Computed values

PBEsol gives Mg_{In} (site 2 of 2) in In4AlSb5 (space group F222) (1 in 12) a computed HOMO-LUMO gap of 0.000 eV.

rVV10 predicts that Te_{i}× in Sb6SSe3Te5 (space group P1) (30-atom cell) has a computed HOMO-LUMO gap of 0.113 eV.

HSE06 gives Br_{O} in nickel oxide (space group Fm-3m) (1 in 16) (remark: not the ground state; doubtful: the cell's symmetry or starting geometry may have kept it from a lower structure) a computed HOMO-LUMO gap of 0.000 eV.

HSE06 predicts that a neutral Ba vacancy (10-fold site) in NaBa2Ni3O6 (space group Fmmm) (24-atom cell) has a computed HOMO-LUMO gap of 1.844 eV, a net spin magnetization integrated over the cell of 4 μB and a largest local magnetic moment (spin contribution) of 0.827 μB.

HISS predicts that F_{O} (site 5 of 6) in K2Cu3Se4O12 (space group P-1) (1 in 24) has a computed HOMO-LUMO gap of 1.278 eV, a net spin magnetization integrated over the cell of 5 μB and a largest local magnetic moment (spin contribution) of 0.816 μB.

DD-r²SCANH predicts that a neutral P vacancy (site 6 of 6) in Ga3Al5P8 (space group Amm2) (32-atom cell) has a computed HOMO-LUMO gap of 0.000 eV and a largest local magnetic moment (spin contribution) of 0.063 μB.

HSE06 predicts that Cu_{Mo} in rocksaline MgMoN2 (1 in 8) (remark: doubtful: the moment doesn't fit the electron count, so bands are partly filled on this k-mesh) has a computed HOMO-LUMO gap of 0.000 eV, a net spin magnetization integrated over the cell of 2.438 μB and a largest local magnetic moment (spin contribution) of 0.398 μB.

r2SCAN gives Nb_{Zr} (site 1 of 2) in Zr2TiSiO8 (space group Cmm2) (1 in 8) a computed HOMO-LUMO gap of 0.881 eV.

HSE06 predicts that Sn substituting for In in NaAg2InCl6 (space group R3) (1 in 4) has a computed HOMO-LUMO gap of 0.906 eV, a net spin magnetization integrated over the cell of 1 μB and a largest local magnetic moment (spin contribution) of 0.300 μB.

HSE12 gives V_{Zn}× in CuZnF5 (space group C2/c) (28-atom cell) (remark: not the ground state) a computed HOMO-LUMO gap of 1.165 eV, a net spin magnetization integrated over the cell of 6 μB and a largest local magnetic moment (spin contribution) of 1.379 μB.

r2SCAN gives Al_{i}× in In2Al4P5Sb (space group P3m1) (36-atom cell) (remark: doubtful: the moment doesn't fit the electron count, so bands are partly filled on this k-mesh) a computed HOMO-LUMO gap of 0.000 eV.

rev-vdW-DF2 predicts that 4H-germanium has a computed HOMO-LUMO gap of 0.032 eV.

HSE06 predicts that V_{Te}× in MnTe2S6 (space group C2/m) (27-atom cell) has a computed HOMO-LUMO gap of 0.000 eV, a net spin magnetization integrated over the cell of 9 μB and a largest local magnetic moment (spin contribution) of 3.629 μB.

DD-RSH-CAM gives P_{O} (site 3 of 3) in Ba4AgAuO6 (space group Cmcm) (1 in 12) a computed HOMO-LUMO gap of 0.000 eV.

HSE06 predicts that Cd substituting for In in Ba2AuInO4 (space group P4/mmm) (1 in 4) has a computed HOMO-LUMO gap of 0.000 eV.

PBEsol predicts that Al substituting for Ta in TaTe4 (space group C2/c) (1 in 6) has a computed HOMO-LUMO gap of 0.000 eV.

r²SCAN+rVV10 predicts that Ag_{Si} in silicon (space group Ia-3) (1 in 64) has a computed HOMO-LUMO gap of 0.000 eV.

HSEsol gives V_{P}× (site 4 of 4) in Ga6P4AsSb (space group P3m1) (36-atom cell) (remark: doubtful: the moment doesn't fit the electron count, so bands are partly filled on this k-mesh) a computed HOMO-LUMO gap of 0.000 eV, a net spin magnetization integrated over the cell of 1.995 μB and a largest local magnetic moment (spin contribution) of 0.152 μB.

r2SCAN gives C_{N} (site 2 of 4) in Sc5GaN6 (space group Pmmm) (1 in 24) a computed HOMO-LUMO gap of 0.000 eV.

HSE06 gives Bi_{Te} (site 2 of 5) in Hg7Se2Te5 (space group Cm) (6.67% Bi) a computed HOMO-LUMO gap of 0.000 eV.

WC predicts that AgCuAsO4 (space group I-4) (remark: doubtful: the moment doesn't fit the electron count, so bands are partly filled on this k-mesh) has a computed HOMO-LUMO gap of 0.000 eV.

HSE06 gives In substituting for Pb in PbSn2S3 (space group P-3m1) (1 in 4) a computed HOMO-LUMO gap of 0.000 eV.

optB86b-vdW gives As_{Se} (site 4 of 4) in SnSb4Se7 (space group P-3m1) (1 in 28) a computed HOMO-LUMO gap of 0.000 eV.

HSE06 predicts that P substituting for Cu in chalcopyrite CuBSe2 (space group I-42d) (1 in 8) has a computed HOMO-LUMO gap of 1.633 eV.